Calculations on Hf interstitial at the 90° Shockley partial dislocation in silicon (Fd-3m, #227) (Burgers vector 1/6⟨112⟩, line along ⟨110⟩, glide plane (111), core structure: glide set, with the single-period reconstruction, one defect per 15.4 Å of line) with dielectric-dependent r2SCAN hybrid on r2SCAN geometries (remark: the same calculation in r2SCAN missed its lab check; the clean core has a lower form, which was corrected for) yield a binding energy to the dislocation (positive if they attract, charge +1) of 1.21 eV.